Within r2SCAN meta-GGA, RaPt₂S₄ in P2₁/m is found to have a nearest-neighbour S–S distance of 2.09 Å, a dNN(Pt–S) of 2.33 Å and a dNN(Ra–S) of 3.28 Å.